NaSn₂As₂ (space group R-3m) by r²SCAN => RMS Fermi velocity v_F,rms 4.72 10⁵ m/s, intermediate-to-minimum plasma frequency ratio 1.6
GaSn₇ (space group P-43m) by r²SCAN => ΔE_f 0.03 eV/atom
HgNbS2 (space group Pmc21) by r2SCAN+rVV10 => decomposition energy (negative if stable) -13 meV per atom, Fermi-level density of states 0.50 per eV per atom
Na₃TaS₄ (space group I-42m) by r2SCAN+rVV10 => net spin moment 0.00 μB/atom
SnMoO₃F₂ (space group P1) by r2SCAN with independent particles and HSE06's gap, at 589 nm => birefringence at 589 nm (if below the direct band gap) 0.285, refractive index at 589 nm (for photon energies below the direct gap) 2.17
BaSrBr4 (space group Pmc21) by r2SCAN+rVV10 => net spin moment 0.00 μB/atom
RbYS₂ (space group R-3m) by r2SCAN, of the electrons alone, at long wavelengths => index of refraction 2.100, birefringence 0.206
Ti3B4C (space group R-3m) by r²SCAN => resistivity ρ at 300 K 6.7 μΩ-cm
K₃Ba₃AsP₂ (space group Imm2) by r2SCAN+rVV10 => static k value 9.6
B2 ZrCo by r²SCAN => largest atomic magnetic moment 1.50 μB, magnetic polarization J 0.35 T, absolute DOS spin polarization at E_F 56 %, energy by which FM order is favored over the best competing order 17 meV per magnetic atom
chalcopyrite MgGeAs₂ by r2SCAN+rVV10 => crystallographic density D_x 4.20 g/cm3, decomposition energy (negative if stable) 13 meV per atom, cohesive energy 3.34 eV/atom
GaGeP (space group Pmn2₁) by an optimally tuned hybrid (PBE-based) => optimally tuned α_SR 27.8 %, Wannier function spread (tuning orbital) 2.30 Å²
BaMg₂PbH₂ (space group P-3m1) by r²SCAN => crystallographic density D_x 4.60 g/cm3, decomposition energy (negative if stable) 40 meV per atom, cohesive energy 2.59 eV/atom, Fermi-level density of states 0.04 per eV per atom
cubic perovskite BaMoO₃ (space group Pm-3m) by r2SCAN+rVV10 => atomic volume 13.2 Å³ per atom
SbOBr (space group P2₁/m) by HSE06 => calculated E_g (direct) 2.89 eV
RbSrAu₂Sb₂ (space group P-6m2) by r²SCAN => resistivity ρ at 300 K 29.7 μΩ-cm